Relaxed structures from a DFT study of an ordered monolayer of the thiol C12H26S (R-SH → RS* + H*, R = dodecyl, H* on a surface anion) on bare wurtzite ZnO(10-10)

They can include metastable forms, forms that only their symmetry keeps from distorting, and reference structures, such as a clean host or a free molecule. Many lattices were held, and may come from another functional. Learned potentials proposed many of the starting structures, and made any amorphous part.

A slab (24 C, 52 H, 24 O, 2 S and 24 Zn atoms), relaxed in rev-vdW-DF2 with the first 24 atoms held:
126
Lattice="9.677 0 0 0 5.1962 0 0 0 48" pbc="T T F"
O 1.611 1.972 1
O 4.837 1.972 1
O 8.062 1.972 1
Zn 1.607 0.163 1.344
Zn 4.833 0.163 1.344
Zn 8.059 0.163 1.344
Zn 3.224 2.578 1.815
Zn 6.45 2.578 1.815
Zn 9.676 2.578 1.815
O 3.22 4.541 1.964
O 6.446 4.541 1.964
O 9.671 4.541 1.964
O 0.003 1.941 3.765
O 3.228 1.941 3.765
O 6.454 1.941 3.765
Zn -0.001 5.179 3.878
Zn 3.225 5.179 3.878
Zn 6.45 5.179 3.878
Zn 1.616 2.556 4.675
Zn 4.841 2.556 4.675
Zn 8.067 2.556 4.675
O 1.612 4.53 4.758
O 4.838 4.53 4.758
O 8.064 4.53 4.758
O 1.582 1.942 6.58
O 4.879 1.938 6.588
O 8.061 1.951 6.62
Zn 1.609 5.161 6.643
Zn 4.865 5.15 6.652
Zn 8.053 5.161 6.653
Zn 3.227 2.532 7.498
Zn 6.457 2.535 7.643
Zn 9.676 2.542 7.609
O 0 4.536 7.616
O 3.225 4.516 7.56
O 6.466 4.531 7.641
O 3.2 1.882 9.344
Zn 3.334 5.111 9.447
O 0.008 1.956 9.524
Zn 6.358 5.129 9.548
Zn 9.669 5.181 9.459
O 6.42 1.924 9.564
Zn 4.717 2.581 10.394
O 1.608 4.458 10.402
O 8.069 4.455 10.429
Zn 1.64 2.427 10.543
O 4.822 4.475 10.482
Zn 8.036 2.445 10.627
H 1.794 4.911 11.272
H 8.109 4.941 11.32
S 2.861 1.536 12.244
S 8.404 1.402 12.596
H 6.012 1.103 13.015
H 6.138 3.561 13.193
H 0.909 3.57 13.335
C 6.855 1.543 13.575
H 1.189 1.107 13.867
C 2.038 1.806 13.861
C 6.525 2.961 14.04
C 1.532 3.206 14.175
H 2.377 3.912 14.284
H 7.45 3.46 14.383
H 7.03 0.898 14.452
H 2.754 1.468 14.629
H 4.599 2.384 14.832
H 4.608 4.882 14.918
H 9.253 4.984 15.062
C 5.499 2.924 15.178
H 9.505 2.467 15.257
C 0.673 3.158 15.442
C 5.086 4.29 15.723
C 0.126 4.507 15.898
H 5.914 2.319 16.009
H 5.988 4.857 16.026
H 0.965 5.189 16.139
H 1.256 2.705 16.269
H 3.248 3.593 16.632
H 3.188 0.914 16.697
H 7.825 1.052 16.825
H 8.028 3.726 16.859
C 4.141 4.18 16.921
C 8.885 4.381 17.113
C 3.695 0.33 17.49
C 8.368 0.524 17.634
H 4.636 3.593 17.72
H 4.584 0.925 17.777
H 9.227 1.175 17.89
H 9.426 3.859 17.927
H 1.758 2.101 18.432
H 1.883 4.78 18.413
H 6.418 2.265 18.605
H 6.589 4.94 18.592
C 2.76 0.201 18.692
C 7.456 0.382 18.852
C 2.28 1.546 19.237
C 6.961 1.719 19.402
H 3.156 2.168 19.508
H 3.274 4.836 19.498
H 7.83 2.355 19.659
H 7.997 5.033 19.651
H 0.48 0.794 20.177
H 0.324 3.305 20.184
H 5.186 0.94 20.364
C 1.353 1.42 20.446
H 5.03 3.464 20.379
C 6.055 1.574 20.624
C 0.87 2.766 20.984
C 5.565 2.911 21.178
H 1.745 3.4 21.227
H 1.877 0.871 21.253
H 6.597 1.026 21.42
H 6.436 3.54 21.444
H 8.773 2.021 21.974
H 8.632 4.563 21.967
H 3.773 2.157 22.124
C 9.65 2.65 22.217
H 3.651 4.7 22.168
C 4.65 2.774 22.395
C 9.185 4.007 22.743
C 4.185 4.123 22.941
H 0.521 2.11 23.013
H 0.367 4.631 23.042
H 5.181 2.213 23.188
H 5.042 4.734 23.268
H 8.523 3.904 23.617
H 3.506 4.007 23.801
